DFT results

GaP (space group #216), Si on Ga's site at the P core of the 90° Shockley partial, Burgers vector 1/6⟨112⟩, line along ⟨110⟩, glide plane (111), core structure: glide set, with the double-period reconstruction, one defect per 15.4 Å of line; DFT (r2SCAN); dNN(Si), bulk, q = +1 2.29 Å; Löwdin partial charge of Si in the bulk for the +1 charge state 0.47 e